DFT results

compound	case	method	remark	¹⁷O quadrupolar coupling constant C_Q [MHz]
amorphous InGaZnO4 of low density (4.75 g/cm³)	O atom (bonded to 2 In and 1 Zn at 2.00 to 2.06 Å), defect-free, quenched sample 1	HSE06 on r2SCAN geometries	such values missed their lab check; a learned potential made the glass	4.34